## CaLa₂GeO₆ in R3̄, rhombohedral
N12 results
hole mass (harmonic mean over directions): 1.453 m_e

## CaBiSbB₂O₇ in R3, rhombohedral
SCAN results
hole mass (harmonic mean over directions): 2.300 m_e

## CsO₂Cl in Cmcm, orthorhombic, +3% equibiaxial strain in (100), other strain components zero
mTASK results
hole mass (harmonic mean over directions): 3.342 m_e

## Ca₅B₃O₉F in Cm, monoclinic, [100], [010] shear strain component = +2.25%
DFT-PBEsol results
remark: doubtful
hole mass (harmonic mean over directions): 2.898 m_e

## Cs₂NaFeBr₆ in Fm3̄m, cubic
vdW-DF2 results
remark: not the ground state; doubtful
hole mass (harmonic mean over directions): 1.339 m_e

## InB₃N₂As₂ in Pmm2, orthorhombic
rev-vdW-DF2 results
remark: doubtful: the gap is so narrow that the bands may be inverted
hole mass (harmonic mean over directions): 0.215 m_e

## ordered K₀.₅Na₀.₅SrCl₃ in R3, rhombohedral, (101̄0) in-plane biaxial strain of -1.6%
DFT-PBEsol results
remark: doubtful
hole mass (harmonic mean over directions): 1.459 m_e

## CuAl₃As₂Te₂ in P4̄m2, tetragonal
DFT-r2SCAN results
remark: doubtful
hole mass (harmonic mean over directions): 0.350 m_e